trigonal ordered Cd0.75Zn0.25Se [P3m1, no. 156], uniaxially strained by +3% along [11-20] by PET-MAD-S 1.6 (machine-learned potential) => strain energy 3.508 meV per atom, σ_uniaxial (tensile > 0) 1.369 GPa
hexagonal tantalum mononitride [P-62m, no. 189], +3% biaxial strain parallel to (0001) by PET-OMAD-S (machine-learned potential) => strain energy 37.80 meV per atom, half-trace of the in-plane stress tensor (compression negative) 17.19 GPa
HfNi4Sn [F-43m], -1% biaxial strain in the (001) plane by PET-OMAD-S (machine-learned potential) => strain energy 1.771 meV per atom, half-trace of the in-plane stress tensor (compression negative) -2.169 GPa
YIn4N5 [I4/m], +1.5% biaxial strain in the (001) plane, other dimensions held by GFN1-xTB (tight binding) => strain energy 19.93 meV per atom, half-trace of the in-plane stress tensor (compression negative) 26.40 GPa
monoclinic ordered Si0.5Ge0.5 [Cm, no. 8], sheared by +0.75% between the [001] and [010] axes by GFN1-xTB (tight binding) => strain energy 0.118 meV per atom, shear stress σs 0.219 GPa
tetragonal Hf4Sn2SiGeO16 [P-4m2, no. 115], uniaxially strained by -3% along [100] by PBEsol (remark: doubtful: the cells may differ in a second way, such as a distortion that only some of them made, so their differences needn't come from the stated change) => strain energy 6.891 meV per atom, σ_uniaxial (tensile > 0) -7.399 GPa
farringtonite Mg3P2O8 [P21/c], +4.5% shear strain between [100] and [010] by PBE => strain energy 3.107 meV per atom, shear stress σs 1.738 GPa
trigonal Mg3Zn3S5Se [P3m1, no. 156], uniaxially strained by -1.5% along [11-20] by PET-MAD-S 1.6 (machine-learned potential) => strain energy 1.096 meV per atom, σ_uniaxial (tensile > 0) -1.101 GPa
Si2GeSn [P3m1], +1.5% uniaxial strain along [11-20] by PBE => strain energy 1.869 meV per atom, σ_uniaxial (tensile > 0) 1.645 GPa
orthorhombic ordered AlP0.25As0.75 [Amm2, no. 38], +1.5% biaxial strain parallel to (001) by PBE => strain energy 3.390 meV per atom, half-trace of the in-plane stress tensor (compression negative) 1.592 GPa
hcp copper, -1.6% biaxial strain parallel to (0001) by SevenNet-0 (machine-learned potential) => strain energy 4.215 meV per atom, half-trace of the in-plane stress tensor (compression negative) -3.714 GPa
Ga6TeSe2S3, freestanding sheet, +0.8% uniaxial strain along the shortest lattice vector by r2SCAN => strain energy 0.408 meV per atom, uniaxial stress (tension positive) 0.588 N/m
monoclinic Cd6TeS3Se2 [Cm, no. 8], -1% biaxial strain parallel to (001) by MACE-MPA-0 (machine-learned potential) => strain energy 1.012 meV per atom, half-trace of the in-plane stress tensor (compression negative) -0.557 GPa
ε-iron monosilicide, (111) plane strained biaxially by +2%, remaining dimensions unchanged by TPSS => strain energy 15.08 meV per atom, half-trace of the in-plane stress tensor (compression negative) 10.81 GPa
orthorhombic ordered Mg0.5Zn0.5O [Cmmm, no. 65], +0.8% biaxial strain parallel to (001) by rigid-ion Morse (force field) => strain energy 0.486 meV per atom, half-trace of the in-plane stress tensor (compression negative) 0.814 GPa
Nb4Zn3Al6Si3 [Pmm2], +2% biaxial strain in the (010) plane by MACE-MPA-0 (machine-learned potential) => strain energy 8.222 meV per atom, half-trace of the in-plane stress tensor (compression negative) 4.225 GPa